We ran DFT (LDA) on a Ru atom occupying a Co lattice site (Ru(Co)) in L21 Co2FeAl (25% Ru) and found that its density of electronic states g(E) within roughly 0.4 eV on either side of the Fermi level is 0.548 states/eV per atom, its near-E_F spin polarization is 0.13 %, its total spin magnetic moment of the cell is 8.907 μB and its largest on-site spin moment is 2.662 μB. We ran optB88-vdW on a neutral Mo vacancy defect (Vac(Mo)) (15-fold site) in Mo9NiSi6 [C2, No. 5] (32-atom cell) and found that its density of electronic states g(E) within roughly 0.4 eV on either side of the Fermi level is 0.648 states/eV per atom. We ran mBEEF on a neutral O vacancy defect (Vac(O)) in americium dioxide [Fm-3m, No. 225] (24-atom cell) (remark: doubtful) and found that its density of electronic states g(E) within roughly 0.4 eV on either side of the Fermi level is 0.892 states/eV per atom and its near-E_F spin polarization is 100 %. When neutral B on the Ni site (B(Ni)) (site 2 of 3) in Ni7B3 [P6_3mc, No. 186] (40-atom cell) is calculated with optPBE-vdW, the density of electronic states g(E) within roughly 0.4 eV on either side of the Fermi level is 0.622 states/eV per atom. When a Pd atom occupying an Ir lattice site (Pd(Ir)) in IrCoNi2Al4 [R-3m, No. 166] (1 in 4) is calculated with DFT-HSE06, the density of electronic states g(E) within roughly 0.4 eV on either side of the Fermi level is 0.213 states/eV per atom, the near-E_F spin polarization is 13.73 %, the total spin magnetic moment of the cell is 9.942 μB and the largest on-site spin moment is 1.587 μB. We ran rev-vdW-DF2 on a Sb atom occupying a Cu lattice site (Sb(Cu)) in Pt7Cu [Fm-3m, No. 225] (1 in 4) (remark: doubtful) and found that its density of electronic states g(E) within roughly 0.4 eV on either side of the Fermi level is 1.109 states/eV per atom. When a neutral Se vacancy defect (Vac(Se)) in Sc2SeS [P6_3/mmc, No. 194] (32-atom cell) is calculated with DFT-HSE06 (remark: doubtful: the average over energy may be far from the value at the Fermi level itself, and can even change the other way), the density of electronic states g(E) within roughly 0.4 eV on either side of the Fermi level is 0.338 states/eV per atom. When Ag5Cu2 [I4/mmm, No. 139] is calculated with TM, the density of electronic states g(E) within roughly 0.4 eV on either side of the Fermi level is 0.283 states/eV per atom. We ran MS1 on a Nb atom occupying a vanadium lattice site (Nb(V)) in VIr2Co [P4/mmm, No. 123] (1 in 8) and found that its density of electronic states g(E) within roughly 0.4 eV on either side of the Fermi level is 0.551 states/eV per atom. When a Mn atom occupying a Ti lattice site (Mn(Ti)) in L12 TiPd3 (1 in 8) is calculated with DFT-HSE06, the density of electronic states g(E) within roughly 0.4 eV on either side of the Fermi level is 0.140 states/eV per atom, the near-E_F spin polarization is 0.65 %, the total spin magnetic moment of the cell is 4.728 μB and the largest on-site spin moment is 4.548 μB. We ran DFT-PBEsol on a Mg atom occupying a Co lattice site (Mg(Co)) (site 2 of 2) in FeCo2NiSe6 [R3, No. 146] (1 in 6) and found that its density of electronic states g(E) within roughly 0.4 eV on either side of the Fermi level is 0.689 states/eV per atom, its near-E_F spin polarization is -5.11 %, its total spin magnetic moment of the cell is 2.198 μB and its largest on-site spin moment is 1.466 μB. We ran BEEF-vdW on HfAl3 [Fmmm] and found that its density of electronic states g(E) within roughly 0.4 eV on either side of the Fermi level is 0.354 states/eV per atom. We ran DFT-PBEsol on Ge substituting for C (next to 3 Mo and 1 W) in W2MoSiC4 [P3m1] (1 in 16) and found that its density of electronic states g(E) within roughly 0.4 eV on either side of the Fermi level is 0.455 states/eV per atom. When Sn substituting for Si in CaCo2SiGe [I4mm] (1 in 5) is calculated with DFT-r2SCAN, the density of electronic states g(E) within roughly 0.4 eV on either side of the Fermi level is 0.472 states/eV per atom. We ran DFT (LDA) on Li2In4Bi2SeS3 [C2, No. 5] (remark: doubtful) and found that its density of electronic states g(E) within roughly 0.4 eV on either side of the Fermi level is 0.136 states/eV per atom. We ran DFT-HSE06 on Cs4PdPtNi2H12 [C2/m, No. 12] and found that its density of electronic states g(E) within roughly 0.4 eV on either side of the Fermi level is 0.116 states/eV per atom. We ran mBEEF on a neutral Ag vacancy defect (Vac(Ag)) in Ag2Cr3TaS8 [R-3m, No. 166] (28-atom cell) and found that its density of electronic states g(E) within roughly 0.4 eV on either side of the Fermi level is 0.269 states/eV per atom, its near-E_F spin polarization is 49.83 %, its total spin magnetic moment of the cell is 17.28 μB and its largest on-site spin moment is 3.044 μB. When Y4ZnC2Bi [P-6m2, No. 187] is calculated with optB88-vdW, the density of electronic states g(E) within roughly 0.4 eV on either side of the Fermi level is 0.608 states/eV per atom. When Ca3Ir4Sn4 [I-42m, No. 121] is calculated with r²SCAN-L, the density of electronic states g(E) within roughly 0.4 eV on either side of the Fermi level is 0.457 states/eV per atom. When a Cu atom occupying a Rh lattice site (Cu(Rh)) in SrRhNiGa2 [I-4m2, No. 119] (1 in 5) is calculated with DFT-HSE06, the density of electronic states g(E) within roughly 0.4 eV on either side of the Fermi level is 0.356 states/eV per atom. We ran r²SCAN+SOC on Pb substituting for Ge (site 1 of 3) in MgLa2Ir3Ge4 [C222] (1 in 12) and found that its density of electronic states g(E) within roughly 0.4 eV on either side of the Fermi level is 0.536 states/eV per atom. When a Zn atom occupying an Al lattice site (Zn(Al)) (site 2 of 2) in Hf4Nb2Al3C3 [C2/c, No. 15] (1 in 6) is calculated with HSEsol, the density of electronic states g(E) within roughly 0.4 eV on either side of the Fermi level is 0.280 states/eV per atom. We ran TPSS on Ta3Nb5C6Si2 [P3m1, No. 156] (remark: doubtful) and found that its density of electronic states g(E) within roughly 0.4 eV on either side of the Fermi level is 0.389 states/eV per atom. When an O atom occupying a N lattice site (O(N)) in InGa3N2As2 [Cmm2, No. 35] (1 in 8) is calculated with DFT-HSE06, the density of electronic states g(E) within roughly 0.4 eV on either side of the Fermi level is 0.075 states/eV per atom. When a neutral Ge vacancy defect (Vac(Ge)) in Pd6Ge2S [P31m, No. 157] (27-atom cell) is calculated with DFT-r2SCAN, the density of electronic states g(E) within roughly 0.4 eV on either side of the Fermi level is 0.328 states/eV per atom. We ran DFT (LDA) on Al substituting for Zn (site 1 of 2) in MgZn4 [C2/m] (1 in 24) (remark: doubtful) and found that its density of electronic states g(E) within roughly 0.4 eV on either side of the Fermi level is 0.297 states/eV per atom. We ran DFT-HSE06 on a neutral Sc vacancy defect (Vac(Sc)) (site 2 of 3) in Sc5ZrSb6 [C2/m, No. 12] (48-atom cell) and found that its density of electronic states g(E) within roughly 0.4 eV on either side of the Fermi level is 0.167 states/eV per atom. We ran DFT-r2SCAN on a neutral Zn vacancy defect (Vac(Zn)) (next to 12 Zn) in RhZn7 [Fm-3m, No. 225] (32-atom cell) and found that its density of electronic states g(E) within roughly 0.4 eV on either side of the Fermi level is 0.344 states/eV per atom. When SrAgO2 [P4/mmm, No. 123] is calculated with DFT-HSE06, the density of electronic states g(E) within roughly 0.4 eV on either side of the Fermi level is 0.120 states/eV per atom. When YSnSi [Fdd2, No. 43] is calculated with SG4, the density of electronic states g(E) within roughly 0.4 eV on either side of the Fermi level is 0.406 states/eV per atom. When Ca2MnTaO6 [P2_1/m, No. 11] is calculated with DFT (LDA), the density of electronic states g(E) within roughly 0.4 eV on either side of the Fermi level is 0.111 states/eV per atom, the near-E_F spin polarization is 93.90 % and the largest on-site spin moment is 3.578 μB. We ran DFT-r2SCAN on VMoCu10 [C2/m, No. 12] (remark: doubtful) and found that its density of electronic states g(E) within roughly 0.4 eV on either side of the Fermi level is 0.571 states/eV per atom, its near-E_F spin polarization is 23.61 % and its largest on-site spin moment is 2.235 μB.